Formula & Space group & Case & Functional & Remark & Result \\
\hline
luzonite Ga0.75Al0.25As & P-43m & Mn interstitial defect (Mn_i), an ordered alloy & r²SCAN with HSE06 band edges & a lower state may be missing; less sure for a partly filled d or f shell & (2+/+) CTL above the VBM 1.05 eV; (2+/+) CTL below the CBM 0.62 eV; (+/0) CTL above the VBM 1.49 eV; (+/0) CTL below the CBM 0.18 eV \\
ordered Ga0.5Al0.5Sb & P-4m2 & B incorporated on the Sb sublattice (B_Sb), an ordered alloy & HSE06 + a hydrogenic model with r²SCAN's band mass & spin-orbit coupling matters here, and is left out & (0/-) CTL above the VBM 0.02 eV; (0/-) CTL below the CBM 1.07 eV; (-/2-) CTL above the VBM 0.09 eV; (-/2-) CTL below the CBM 1.01 eV \\
hafnon (hafnium silicate) & - & N interstitial defect (N_i) & G0W0 from r²SCAN + r²SCAN relaxation energies & a lower state may be missing; the host's gap may be too narrow; not converged with the cell's size; not checked against measurements & (0/-) CTL above the VBM 3.39 eV \\
1T-hafnium disulfide & - & Gd incorporated on the Hf sublattice (Gd_Hf) & r²SCAN+rVV10 with HSE06 band edges + a hydrogenic model with r²SCAN's band mass & this method missed its lab check; 4f levels left out & (0/-) CTL above the VBM 0.03 eV; (0/-) CTL below the CBM 1.82 eV \\
MgZnO2 & Pmc21 & Cu on Mg's site, an ordered alloy & G0W0 from r²SCAN + r²SCAN relaxation energies & less sure for a partly filled d or f shell; the host's gap may be too narrow; a doubtful quasiparticle; not converged with the cell's size; not checked against measurements & (0/-) CTL above the VBM 5.02 eV \\
N_O defect in a-Ga-Zn-O (Ga/Zn = 5/1) & - & mean over 11 sites with 3 Ga around the replaced O & hybrid DFT (HSE06) & a learned potential made the glass; not checked against measurements, and a related check on crystals missed & (+/-) CTL above the VBM 1.86 eV \\
α-gallium nitride & - & N–S complex (N_i–S_N), in its lowest form at each charge & DD-r²SCAN & the pair may not be bound; not checked against measurements & (+/0) CTL above the VBM 1.30 eV; shift per unit pressure of the (+1/0) defect level measured from the valence band edge, ET − EV -2 meV/GPa; pressure coefficient of the (+1/0) transition level relative to the conduction band, as depth below the CBM 39 meV/GPa \\
monoclinic hafnia & - & W–Si complex (W_Hf–Si_Hf), net spin 2 μB at charge 0 and 1 μB at charge -1, in a metastable form at charge 0 & hybrid DFT (HSE06) & may be a broken-symmetry spin state & (0/-) CTL above the VBM 3.73 eV; (0/-) CTL below the CBM 1.98 eV \\
wurtzite aluminum nitride & - & vacancy–Ge complex (Va_N–Ge_Al), net spin 1 μB at charge -1 and 0 μB at charge -2, in a metastable form at charge -1 & hybrid DFT (HSE06) & one charge is never the lowest (negative U) & (-/2-) CTL above the VBM 4.18 eV; (-/2-) CTL below the CBM 1.41 eV \\
Pb substituting for Se in free-standing monolayer 2H-MoSe2 & - & - & rev-vdW-DF2 & such values missed their lab check & (+/0) CTL above the VBM 0.16 eV; (+/0) CTL below the CBM 1.33 eV; ε(+1/0) vs. vacuum -5.37 eV; (0/-) CTL above the VBM 1.09 eV; (0/-) CTL below the CBM 0.41 eV; ε(0/-1) vs. vacuum -4.45 eV \\
ordered Hf0.5Zr0.5O2 & Pc & Ti–Al complex (Ti_Hf–Al_Zr), an ordered alloy, in its lowest form at each charge & hybrid DFT (HSE06) & its two charges lie on unlike sites or axes; not checked against measurements & (-/2-) CTL above the VBM 3.98 eV; shift per unit pressure of the (-1/-2) defect level measured from the valence band edge, ET − EV 24 meV/GPa; pressure coefficient of the (-1/-2) transition level relative to the conduction band, as depth below the CBM -13 meV/GPa \\
beta-Si3N4 & P63/m & interstitial Ta, net spin 0 μB at charge -1 and 1 μB at charge -2, in a metastable form at charge -1 & DD-r²SCAN & one charge is never the lowest (negative U); a lower electronic state was found; the same atoms are lower as another defect & (-/2-) CTL above the VBM 4.53 eV; (-/2-) CTL below the CBM 2.42 eV \\
alpha-quartz SiO2 & P3221 & C on Si's site next to Mg on Si's site, in its lowest form at each charge & hybrid DFT (HSE06) & not checked against measurements & (-/2-) CTL above the VBM 3.43 eV \\
an adatom of Pt on free-standing monolayer GaS & - & - & r²SCAN+rVV10 & an unsure charge correction; such values missed their lab check & (-/2-) CTL above the VBM 3.11 eV; (-/2-) CTL below the CBM -0.30 eV; ε(-1/-2) vs. vacuum -3.39 eV \\
bromellite (beryllium oxide) & - & Ir incorporated on the Be sublattice (Ir_Be) & DD-RSH-CAM & spin-orbit coupling matters here, and is left out; less sure for a partly filled d or f shell; the host's gap may be too wide & (3+/2+) CTL above the VBM 1.96 eV; (3+/2+) CTL below the CBM 9.70 eV; (2+/+) CTL above the VBM 3.30 eV; (2+/+) CTL below the CBM 8.37 eV; (+/0) CTL above the VBM 5.17 eV; (+/0) CTL below the CBM 6.49 eV \\
cubic Y2O3 & Ia-3 & Co on Y's site, on the Y site with 6 O neighbours at a mean 2.28 Å, net spin 4 μB at charge 0 and 3 μB at charge -1 & DFT (r2SCAN) & this method missed its lab check & (0/-) CTL above the VBM 1.77 eV; (0/-) CTL below the CBM 2.90 eV \\
monoclinic zirconium dioxide & - & Fe incorporated on the Zr sublattice (Fe_Zr), net spin 6 μB at charge +2 and 5 μB at charge +1 & DD-r²SCAN & the host itself traps this carrier about as well & (2+/+) CTL above the VBM 0.81 eV; (2+/+) CTL below the CBM 5.20 eV \\
4H-SiC & P63mc & Al on Si's site next to a vacancy of C, on the hexagonal site of C and the quasi-cubic site of Si, net spin 0 μB at charge +1 and 1 μB at charge 0, in a metastable form at charge +1 & hybrid DFT (HSE06) & - & (+/0) CTL above the VBM 1.95 eV; (+/0) CTL below the CBM 1.19 eV \\
zinc-blende InP & F-43m & Mg on In's site next to a vacancy of P, in its lowest form at each charge & hybrid DFT (HSE06) & - & (2+/0) CTL above the VBM 0.48 eV; shift per unit pressure of the (+2/0) defect level measured from the valence band edge, ET − EV -107 meV/GPa; pressure coefficient of the (+2/0) transition level relative to the conduction band, as depth below the CBM 196 meV/GPa \\
zinc-blende gallium arsenide & - & Fe interstitial defect (Fe_i), net spin 4 μB at charge +2 and 3 μB at charge +1, in a metastable form at charge +1 & DD-r²SCAN & - & (2+/+) CTL above the VBM 0.32 eV; (2+/+) CTL below the CBM 1.02 eV \\
diamond cubic silicon & - & O–N complex (O_i–N_i), net spin 0 μB at charge +1 and 1 μB at charge 0 & DFT (r2SCAN) & one charge is never the lowest (negative U); this method missed its lab check & (+/0) CTL above the VBM 0.76 eV; (+/0) CTL below the CBM 0.01 eV \\
cubic aluminum arsenide & - & Ti incorporated on the Al sublattice (Ti_Al), in its lowest form at each charge & DFT (r2SCAN) & not checked against measurements & (+/0) CTL above the VBM 0.75 eV; shift per unit pressure of the (+1/0) defect level measured from the valence band edge, ET − EV 12 meV/GPa; pressure coefficient of the (+1/0) transition level relative to the conduction band, as depth below the CBM -31 meV/GPa \\
anatase titanium dioxide & - & N incorporated on the O sublattice (N_O), net spin 0 μB at charge +7 and 1 μB at charge +6 & hybrid DFT (HSE06) & it has rearranged away from the named sites; the same atoms are lower as another defect; one charge is never the lowest (negative U); an unsure charge correction & (7+/6+) CTL above the VBM 1.96 eV; (7+/6+) CTL below the CBM 1.72 eV \\
zinc-blende gallium antimonide & - & Ag interstitial defect (Ag_i) & DD-RSH-CAM + a hydrogenic model with r²SCAN's band mass & an unsure finite-size correction; a lower state may be missing; spin-orbit coupling matters here, and is left out; less sure for a partly filled d or f shell; this method missed its lab check & (+/0) CTL above the VBM 1.01 eV; (+/0) CTL below the CBM 0.00 eV \\
ZrSiO4 (zirconium silicate) & I41/amd & N–N complex (N_O–N_O), in its lowest form at each charge & DD-r²SCAN & the pair may not be bound; its two charges lie on unlike sites or axes; not checked against measurements & (0/2-) CTL above the VBM 4.03 eV; shift per unit pressure of the (0/-2) defect level measured from the valence band edge, ET − EV 18 meV/GPa; pressure coefficient of the (0/-2) transition level relative to the conduction band, as depth below the CBM 9 meV/GPa \\
α-tin monoxide & P4/nmm & Ta incorporated on the Sn sublattice (Ta_Sn) & DD-RSH-CAM & an unsure finite-size correction; spin-orbit coupling matters here, and is left out; less sure for a partly filled d or f shell; a charge may not be stable; the host's gap may be too wide; this method missed its lab check & (2+/+) CTL above the VBM 0.25 eV \\
BN & F-43m & interstitial H, net spin 1 μB at charge 0 and 0 μB at charge -1, in a metastable form at charge -1 & hybrid DFT (HSE06) & - & (0/-) CTL above the VBM 5.21 eV; (0/-) CTL below the CBM 0.58 eV \\
sinoite (disilicon dinitride oxide) & - & vacancy–C complex (Va_O–C_N), in its lowest form at each charge & hybrid DFT (HSE06) & not checked against measurements & (0/-) CTL above the VBM 2.66 eV; shift per unit pressure of the (0/-1) defect level measured from the valence band edge, ET − EV 16 meV/GPa; pressure coefficient of the (0/-1) transition level relative to the conduction band, as depth below the CBM 42 meV/GPa \\
Ge4Se3S & P-1 & interstitial Pt, an ordered alloy & hybrid DFT (HSE06) & a lower state may be missing; spin-orbit coupling matters here, and is left out; less sure for a partly filled d or f shell; a charge may not be stable; this method missed its lab check & (2+/0) CTL above the VBM 0.27 eV; (2+/0) CTL below the CBM 1.20 eV \\
ordered Mg0.75Cd0.25Te & P-43m & P incorporated on the Mg sublattice (P_Mg), an ordered alloy & r²SCAN+rVV10 with HSE06 band edges & spin-orbit coupling matters here, and is left out; the host's gap may be too narrow & (+/0) CTL above the VBM 1.55 eV; (+/0) CTL below the CBM 1.20 eV; (0/-) CTL above the VBM 2.00 eV; (0/-) CTL below the CBM 0.75 eV \\
rhombohedral Sb2Te3 & R-3m & Ag on Sb's site & HSE06 + a hydrogenic model with r²SCAN's band mass & an unsure finite-size correction; spin-orbit coupling matters here, and is left out; less sure for a partly filled d or f shell; this method missed its lab check & (0/-) CTL above the VBM 0.00 eV; (0/-) CTL below the CBM 0.47 eV; (-/2-) CTL above the VBM 0.00 eV; (-/2-) CTL below the CBM 0.47 eV \\
ordered AlSb0.5As0.5 & P-4m2 & Be incorporated on the Al sublattice (Be_Al), an ordered alloy & r²SCAN+rVV10 with HSE06 band edges & spin-orbit coupling matters here, and is left out; may be too deep; only probably shallow; this method missed its lab check & (0/-) CTL above the VBM 0.11 eV; (0/-) CTL below the CBM 1.22 eV \\